First-principles data

Formula & Case & Method & Remark & Valence band maximum below the vacuum level [eV] \\
\hline
Bi$_{3}$Sb$_{3}$SeS$_{2}$Te$_{6}$ & ultrathin sheet, ε$_{biax}$ = -1.6% in plane & PBE+D3(BJ) & doubtful & 4.89 \\
ordered InSe$_{0.5}$S$_{0.5}$ & ultrathin sheet & DFT-r2SCAN & doubtful & 6.49 \\
GaP (gallium(III) phosphide) & ultrathin sheet & PBE+D3(BJ) & - & 5.31 \\
Bi$_{3}$Sb$_{3}$Se$_{2}$STe$_{6}$ & ultrathin sheet, uniaxial strain ε$_{yy}$ = +4.5%, y in-plane and ⊥ shortest lattice vector & DFT-HSE06 & doubtful & 6.24 \\